Calculated properties

DFT-PBEsol predicts that cubic GaLiC (F-43m) has a hole eff. mass (directional harmonic avg.) of 0.279 m₀, an isotropic shear modulus μ (Hill approximation) of 125.7 GPa, a Hill-averaged Young's modulus of 284.3 GPa, a single-crystal elastic constant C11 of 340.6 GPa, a single-crystal elastic constant C12 of 22.57 GPa and a single-crystal elastic constant C44 of 107.3 GPa.